DFT results

With r²SCAN, we obtain for TbPt2Sn [P63/mmc, no. 194] (remark: 4f moments left out) a net moment of 0.00 μB per atom.